Simulation summary

We ran r2SCAN on Mg$_{3}$Hg$_{2}$Se$_{5}$ (magnesium mercury selenide) in I$\bar{4}$m2 and found that its powder d is 33.5 pm/V, its largest d with pump and harmonic polarised alike is 45.7 pm/V and its Miller ratio is 0.223 pm/V.

We ran r2SCAN on Hf$_{2}$ZrGeO$_{8}$ in I$\bar{4}$2m and found that its powder d is 2.21 pm/V, its largest d with pump and harmonic polarised alike is 3.02 pm/V and its Miller ratio is 0.047 pm/V.